Computed values

| crystal | system | method | remark | log10 of the uptake rate on NH-covered TiN over that on SiO2 (150 °C) | log10 of the uptake rate on NH-covered TiN over that on SiO2 (250 °C) | log10 of the uptake rate on NH-covered TiN over that on SiO2 (350 °C) |
|---|---|---|---|---|---|---|
| TiN(111), with a full layer of NH in the places of the next N versus amorphous SiO2 with 4.1 OH per nm² | initial uptake of HfCl4 with no inhibitor, precursor at 10 Pa | transition-state theory on rev-vdW-DF2//r2SCAN+rVV10 (no better than guessing on published processes) | this method missed its lab check on sticking probabilities; first steps on ideal surfaces, not a film's selectivity; one patch of a glass that a learned potential made; the slab has a lower form; this approach missed its lab check on selectivity | 0.1 | 0.4 | 1 |